Simulation summary

CaHgBi [F-43m] by GGA-PBEsol -> DOS within ~0.2 eV of EF 0.672 states/eV per atom, average Fermi velocity 4.922 10⁵ m/s
L12 MnPt3 by optB88-vdW -> DOS within ~0.2 eV of EF 0.822 states/eV per atom, average Fermi velocity 4.056 10⁵ m/s, spin polarisation near the Fermi level 19.24 %, largest local magnetic moment (spin contribution) 3.900 Bohr magnetons [experiment: ordered moment 3.6 μB (Cu3Au type, for Mn, 77 K, neutron diffraction and magnetization)]
AuGaSeTe [P-6m2], at p = 1 GPa by PBE+D3 -> DOS within ~0.2 eV of EF 0.401 states/eV per atom
LaFe3Si2 [P6/mmm] by GGA-PBE (remark: not the ground state; doubtful) -> DOS within ~0.2 eV of EF 1.132 states/eV per atom
Ti2IrPtSi4 [Pm], applied [010]–[100] shear of +2.25% by GGA-PBEsol -> DOS within ~0.2 eV of EF 0.447 states/eV per atom, ΔE vs. the undeformed cell 1.287 meV per atom, τ 1.294 GPa
CeAuSn [P63mc] by MS2 -> DOS within ~0.2 eV of EF 1.950 states/eV per atom, spin polarisation near the Fermi level 95.30 %, largest local magnetic moment (spin contribution) 0.773 Bohr magnetons
GeSiCSn [R3m] by LDA -> DOS within ~0.2 eV of EF 0.195 states/eV per atom
HfV2Nb2N5 [I4mm] by GGA-PBEsol -> DOS within ~0.2 eV of EF 0.587 states/eV per atom
NiAs-type MoN [P63/mmc] by LDA -> DOS within ~0.2 eV of EF 0.796 states/eV per atom
Pb3Si5 [Cm] by r2SCAN+rVV10 -> DOS within ~0.2 eV of EF 0.313 states/eV per atom
WAs [P63mc] by r²SCAN -> DOS within ~0.2 eV of EF 0.887 states/eV per atom, average Fermi velocity 3.712 10⁵ m/s
BaNiSTe [Pmm2] by GGA-PBEsol (remark: doubtful: the average over energy may be far from the value at the Fermi level itself, and can even change the other way) -> DOS within ~0.2 eV of EF 0.592 states/eV per atom
CsCl-type LaHg [Pm-3m] by rSCAN -> DOS within ~0.2 eV of EF 1.377 states/eV per atom, average Fermi velocity 3.222 10⁵ m/s
TaVC2 [P4/mmm] by r²SCAN -> DOS within ~0.2 eV of EF 0.481 states/eV per atom, average Fermi velocity 5.417 10⁵ m/s
TiTaCSi [R3m] by RPBE -> DOS within ~0.2 eV of EF 0.585 states/eV per atom, average Fermi velocity 4.383 10⁵ m/s
rutile WO2 [P42/mnm] by LAK (remark: doubtful) -> DOS within ~0.2 eV of EF 0.239 states/eV per atom